Simulation summary

formula  space group  theory  remark  result
WOSe2  Cmme  hybrid DFT (HSE06)  -  calculated energy band gap 1.23 eV
Li2Mg3F8  C2/m  DFT (r2SCAN)  -  net magnetic moment μ 0.00 μB/atom
1:1:1 Cl/H/SiH3-terminated Si(111) surface (ε = +2.7%)  -  DFT (PBEsol)  -  reaction energy for surface grafting -0.259 eV per site
Er2Co2Pb  Cmmm  DFT (r2SCAN)  4f levels left out  calculated energy band gap 0.00 eV
Rh2InSn3 (001) surface  Cmmm  RPBE  -  DFT (RPBE) adsorption energy for O* 0.90 eV; E_ads of CO (RPBE) -0.68 eV; energy of adsorption of O minus that of CO using the Hammer–Hansen–Nørskov revised PBE (RPBE) functional 1.58 eV
Si: silicon with 2 N and 1 H added, in charge state +1, structure fbf200  -  DFT (r2SCAN)  -  energy change from the start -1.86 eV
Sc2SeS2  C2/m  r²SCAN+D4  -  net magnetic moment μ 0.00 μB/atom
silicon monotelluride  R3m  optB88-vdW  -  net magnetic moment μ 0.00 μB/atom
arsenic (100) surface  Pm-3m  DFT (r2SCAN)  -  γ_surf 0.24 J m-2
InZrF7  P2_1  r²SCAN+rVV10  -  net magnetic moment μ 0.00 μB/atom
GaSb, doped with 10^20.22 cm⁻³ Zn, grown at 700 °C with anion share 0.67  -  Ours   (r²SCAN)  -  log10 p (cm^-3) 20.22; acceptor ionization energy EA 0.0106 eV; log10 of the compensating charge density in e/cm³ 14.95; chemical potential excess over saturation -0.462 eV
RbIr2B2  I4/mmm  DFT (r2SCAN)  -  ΔHf -0.32 eV per atom